Calculated properties

| Compound | Space group | Case | Functional | Remark | Result |
|---|---|---|---|---|---|
| Sr2Pd4Zn3Al | P-4m2 | - | r²SCAN+rVV10 | - | mean density of states in a window of roughly ±0.4 eV centred on EF 0.346 states/eV per atom |
| BaMn2Bi2 | I4/mmm | (100) surface, 4.5 Å film | r2SCAN | not the ground state | net magnetic moment μ 1.65 μB/atom |
| Rh3Ir7 | P-1 | Pt on the Rh site (next to 12 Ir), 1 of 9 replaced | optB88-vdW | - | mean density of states in a window of roughly ±0.4 eV centred on EF 1.094 states/eV per atom |
| HgCd2Se3 | R3 | - | r2SCAN | - | lattice parameter a 7.535 Å; unit-cell edge length c 21.31 Å |
| Ta2C | P-31m | (10-10) surface, 17.1-Å-thick slab | r2SCAN | - | surface formation energy 3.51 J/m² |
| Zn11Ca | I4_1/amd | Al on the Zn site (site 3 of 3), 1 of 22 replaced | PBEsol | - | substitutional energy 0.16 eV |
| V8N | P4_2/mnm | (100) surface, 4.3-Å-thick slab | PBEsol | - | surface formation energy 3.01 J/m² |
| Rb2AgCoCl6 | Fm-3m | neutral Ag-on-Rb antisite, 40-atom cell | HLE16 | - | calculated largest eigenvalue gap in the neighborhood of the Fermi level 0.575 eV; calculated gap between the highest occupied and lowest unoccupied levels 0.575 eV |
| Sn4Ir3RhBa2 | P-4m2 | neutral Ba monovacancy, 30-atom simulation cell, with respect to the elemental phases | r²SCAN+SOC | doubtful: it includes the strain energy of another functional's geometry | E_form 3.66 eV |
| Cu2Ag2Ru3 | P-1 | - | HSEsol | - | calculated energy band gap 0.00 eV |
| W5Ta4 | I4/mmm | - | r2SCAN | - | mean density of states in a window of roughly ±0.2 eV centred on EF 0.596 states/eV per atom |
| CoRuY2 | Fm-3m | (110) surface, 11.8-Å-thick slab | HSE06 | doubtful | WF 3.29 eV |
| Ti2As | P31m | - | LDA | - | mean density of states in a window of roughly ±0.4 eV centred on EF 0.981 states/eV per atom |
| L21 AlNi2V | - | Sn on the Al site, 1 of 8 replaced | HSE06 | - | mean density of states in a window of roughly ±0.4 eV centred on EF 0.487 states/eV per atom |
| PbIn2F4 | I4/mmm | atomically thin sheet, 4L | rVV10 | - | valence band maximum below the vacuum level 5.01 eV |
| HfZr2Fe4Co5 | P1 | - | PET-OMat-S (machine-learned potential) | - | E_f -0.25 eV/atom |
| Tl3Ca | Pm-3m | (311) surface, 7.2-Å-thick slab | r2SCAN | - | WF 3.28 eV |
| Sr3Pd4Sb4 | Pmmm | neutral Sr interstitial, 33-atom cell | TM | - | mean density of states in a window of roughly ±0.4 eV centred on EF 0.333 states/eV per atom |
| AlNi6Mo | P4/mmm | neutral Mo monovacancy, calculated in a cell of 32 atoms | r²SCAN+SOC | - | mean density of states in a window of roughly ±0.4 eV centred on EF 0.737 states/eV per atom |
| Bi2Sb4Se4Te5 | Cm | atomically thin sheet, thickness 1 layer | r²SCAN+D3(BJ) | - | E_f -0.17 eV/atom |
| SnPt5P | P4/mmm | - | AM05 | - | mean density of states in a window of roughly ±0.4 eV centred on EF 0.375 states/eV per atom |
| SnZrS4 | Cm | atomically thin sheet, 2L | r²SCAN+D3(BJ) | - | calculated direct band gap 1.244 eV |
| BaCuGe3 | Fmm2 | - | HSE06 | - | atomic volume 21.3 Å³/atom |
| PtLa2As | Cmcm | (110) surface, 8.1-Å-thick slab | PBEsol | - | mean density of states in a window of roughly ±0.2 eV centred on EF 0.717 states/eV per atom |
| HfCa6Se2S6 | Fm-3m | - | PET-OMAD-S (machine-learned potential) | - | Hill-averaged shear modulus GH 31.05 GPa; isotropic Young's modulus in the Voigt–Reuss–Hill (VRH) scheme 77.53 GPa; C11 110.9 GPa; C12 21.60 GPa; C44 24.27 GPa; largest normal-mode wavenumber at the simulation cell's Brillouin-zone center 303.3 1/cm |
| In2RhLa | Cmcm | (001) surface, 7.9-Å-thick slab | HISS | - | calculated energy band gap 0.00 eV |
| Rh7Cr | Fm-3m | Mn on the Cr site, 1 of 4 replaced | BEEF-vdW | doubtful | total spin moment ms of the cell 8.862 μB |
| AgBi2F8 | C2/m | - | PBEsol | - | mean density of states in a window of roughly ±0.4 eV centred on EF 0.330 states/eV per atom; Hill-averaged shear modulus GH 24.25 GPa; isotropic Young's modulus in the Voigt–Reuss–Hill (VRH) scheme 62.73 GPa; Hill-averaged Poisson ratio 0.294; vL (polycrystal) 3.325 km s⁻¹; vt (polycrystal) 1.797 km s⁻¹ |
| CaCuAs | P-6m2 | (11-20) surface, 10.2 Å film | r2SCAN | - | surface formation energy 1.10 J/m² |
| Mo4V | C2/m | - | MACE-MPA-0 (machine-learned potential) | - | atomic volume 15.3 Å³/atom |
| CuAu4 | I4/mmm | Pt on the Au site (next to 8 Au and 4 Cu), 1 of 20 replaced | r2SCAN | - | substitutional energy -0.16 eV |
| Sc4YN5 | C2/m | - | PBE0 | - | calculated largest eigenvalue gap in the neighborhood of the Fermi level 1.672 eV; calculated gap between the highest occupied and lowest unoccupied levels 1.672 eV |